r²SCAN on r²SCAN+rVV10 geometries run on bare Ru(0001) surface, surface Ru atom (bonded to 9 Ru, and to O of the adsorbate; level with the adsorbate-free surface's top heavy atom) beside intact adsorbed EtOH, coverage 0.99 per nm² finished: Ru Bader charge (ground state) = 0.11 e, Bader charge on Ru in the core-hole state, including the charge of the hole = -0.17 e